Calculated properties

Sn4P5N3 (R3) by LAK (remark: doubtful: it includes the strain energy of another functional's geometry) => energy of mixing from SnN2 and SnP2 in the Pa-3 structure 87.52 meV/atom